DFT results

crystal & symmetry & theory & highest Gamma-point phonon wavenumber of the calculated cell [cm^-1] & YbSb$_2$O$_4$Br–YbSb$_2$O$_4$Cl mixing energy (P4/mmm endmembers as reference) [meV atom⁻¹] \\
\hline
tetragonal Yb$_2$Sb$_4$O$_8$BrCl & I4/mmm & SevenNet-0 (machine-learned potential) & 498.3 & 0.950 \\